Computed values

non-crystalline HfO2 with 6.7 surface OH groups per square nanometer, reaction O-H* + Hf(NMe2)4 → O-Hf(NMe2)3* + HNMe2 (Hf(NMe2)4 = tetrakis(dimethylamido)hafnium) at a full inhibitor layer of butyltrihydroxysilane (bound by Si(nBu)(OH)3 + OH* → SiC4H11O3* + H2O; 4.2 per nm²), less one molecule per cell,, 1.19 nm² cell, gas at 10 Pa | transition-state theory on optB88-vdW//r2SCAN+rVV10 (remark: not checked against measurements; one patch of a glass that a learned potential made; the inhibitors move aside, over an unknown barrier; the reference layer relaxed to a lower form; with estimated vibrations) | log10 of the first-order rate constant for reaction of the adsorbed species, in s⁻¹, at 250 °C -19.7
amorphous SiO2 with 4.1 OH per nm², reaction O-[C3H9Si]* + LaCp3 → O-La(C5H5)2* + [C3H9Si]C5H5 (LaCp3 = tris(cyclopentadienyl)lanthanum) at a full inhibitor layer of (dimethylamino)trimethylsilane (bound by SiMe3(NMe2) + H* → SiC3H9* + C2H7N; 2.8 per nm²), less one molecule per cell,, 1.45 nm² cell, gas at 10 Pa | transition-state theory on rev-vdW-DF2//r2SCAN+rVV10 (remark: not checked against measurements; one patch of a glass that a learned potential made; the slab has a lower form; with estimated vibrations) | log10 of the first-order rate constant for reaction of the adsorbed species, in s⁻¹, at 250 °C -17.7